First-principles data

When cation-anion co-doped Hf₀.₅Zr₀.₅O₂ (Sc on 3.12% of metal sites, H on 1.56% of anion sites) in the antipolar orthorhombic Pbca phase (fully relaxed Zr₁₆Hf₁₅ScO₆₃H supercell, one special quasi-random structure) is calculated with r²SCAN+rVV10, the average effective coordination number of Sc is 6.7, the mean bond length at Sc sites is 2.150 Å, the average effective coordination number of Hf is 6.9, the mean bond length at Hf sites is 2.135 Å, the average effective coordination number of Zr is 6.8 and the mean bond length at Zr sites is 2.145 Å.
We ran r²SCAN+rVV10 on antipolar orthorhombic (Pbca) Hf0.5Zr0.5O2 with Sc on 6.25% of the cation sites and W on 3.12% of the cation sites (stress-free, one quasi-random Zr15Hf14Sc2WO64 cell) and found that its average effective coordination number of Sc is 6.8, its mean bond length at Sc sites is 2.165 Å, its average effective coordination number of Hf is 6.8, its mean bond length at Hf sites is 2.133 Å, its average effective coordination number of Zr is 6.8 and its mean bond length at Zr sites is 2.145 Å.